{"compound": "clean NiSi(010) (Pnma setting, b the shortest axis)", "system": "surface Ni atom (bonded to 6 Si, and to Ru of the adsorbate; 1.5 Å below the adsorbate-free surface's top heavy atom) beside reacted RuO4 (split into O3Ru (on Ni and Si) and O (on Si)), coverage 0.89 per nm²", "method": "RPBE ΔSCF on r²SCAN+rVV10 geometries", "remark": "its lab check passed, but had no case like this; the thin slab distorts; the surface is metastable, as it has a lower form; its calibration, in a metal, may not carry over; other products may be lower", "binding energy E_b of the nickel 2p3/2 level with respect to the Fermi energy after calibration to one experimental line [eV]": 853.43}